Computed values

Calculations on Ca4Zn3CdSi4 (Imm2) with PET-MAD-S 1.6 (machine-learned potential) yield a cell volume per atom of 21.8 Å³ per atom.
With HSE06, we obtain for Be4 Mg1 Se4 Te1 (Imm2) an electron effective mass of 0.40 mₑ.
With Stillinger-Weber (force field), we obtain for CdHg2Zn2Se5 (I-4m2) (-2% biaxial strain in the (001) plane) a cell volume per atom of 25.3 Å³ per atom.
Calculations on Ga2 Pd1 Y1 (R-3m) with MACE-MPA-0 (machine-learned potential) yield a c44 of 45.23 GPa, a Poisson's ratio (Voigt–Reuss–Hill average) of 0.305, a longitudinal wave velocity of the polycrystalline aggregate of 4.213 km s⁻¹, a v_t (polycrystal) of 2.231 km s⁻¹ and a Debye temperature derived from elastic moduli of 274.6 K.
With PBEsol, we obtain for NaLiAg2HfS4 (P-42m) (+2% biaxial strain in the (001) plane, other dimensions held) (remark: without LO-TO splitting) an ω_max(Γ) of 418 cm-1.
With r2SCAN, we obtain for Bi1 Na1 O1 Te1 (P4/nmm) (remark: without LO-TO splitting) an ω_max(Γ) of 398 cm-1.
With HSE06+D3(BJ), we obtain for Cd1 N1 Se3 (R-3) a calculated VBM–CBM gap of 0.00 eV.
With MACE-MPA-0 (machine-learned potential), we obtain for Al1 Mg2 Pd2 (Immm) a cell volume per atom of 17.7 Å³ per atom.
Calculations on α-ZnP2 (P4_32_12) (sheared by +1.5% between the [001] and [100] axes) with r2SCAN (remark: without LO-TO splitting) yield an ω_max(Γ) of 481 cm-1.
Calculations on Hg6 S5 Se1 (C222) with LMBJ yield a hole eff. mass (directional harmonic avg.) of 0.196 mₑ.
With PBEsol, we obtain for As1 Bi1 Mg2 Sb2 Sr4 (Pm) (remark: doubtful) an average ε_∞ of 11.13 and a mean long-wavelength refractive index of 3.336.
Calculations on Ag1 S1 Sb1 (C2/m) (pressure: 3 GPa) with PBEsol yield a wavenumber of the lowest-lying optical phonon at the Brillouin zone centre (negative if imaginary) of 39.40 cm-1.
With PBEsol, we obtain for ordered In0.5Ga0.5Sb (Pmc2_1) (remark: without LO-TO splitting) an ω_max(Γ) of 209 cm-1.
With r²SCAN+rVV10, we obtain for Br1 Cl1 H2 Pb2 Se2 (Cm) a cell volume per atom of 24.9 Å³ per atom.
Calculations on pyrite-type PtBi2 with WC yield a density of states within about 0.4 eV of the Fermi energy of 0.404 states/eV per atom.
Calculations on PbTiF6 (Fm-3m) (on the lattice of CaTiF6) with LDA yield a calculated VBM–CBM gap of 2.51 eV.
With SevenNet-0 (machine-learned potential), we obtain for Ge2 La1 Mn1 Pd1 (I-4m2) (under biaxial strain of -1% in the (110) plane) a cell volume per atom of 19.3 Å³ per atom.
With PBEsol, we obtain for As2 Be2 Sr1 (I4/mmm) a VRH shear modulus G of 33.16 GPa, a Young's modulus (Voigt–Reuss–Hill average) of 85.27 GPa, a c11 of 162.3 GPa, a c12 of 10.95 GPa and a c13 of 33.90 GPa.
With PBEsol, we obtain for ordered RhSn1.5Ge0.5 (Fmm2) (fixed Rh2InSn3 cell) a density of states within about 0.2 eV of the Fermi energy of 0.416 states/eV per atom.
With r2SCAN, we obtain for Cu1 Hf2 Nb1 Ru2 (P4mm) (remark: doubtful) an intraband plasma energy for polarisation parallel to the c axis of 2.218 eV and a c-axis resistivity–mean free path product of 55.44 10⁻¹⁶ Ω m².
Calculations on Cu1 Hf1 P2 (P4/nmm) with r2SCAN yield a ρ(300 K) of 25.1 μΩ cm.
With r2SCAN, we obtain for Lu1 Nb1 S4 (C2/c) an average nearest-neighbor distance for sulfur atoms of 2.401 Å.
Calculations on LaSc2Cu (P4mm) (on the lattice of LaY2Cu) with HSE06 (remark: without LO-TO splitting) yield an ω_max(Γ) of 157 cm-1.
With rSCAN, we obtain for SrSnN2 (I-42d) a hole eff. mass (directional harmonic avg.) of 0.746 mₑ.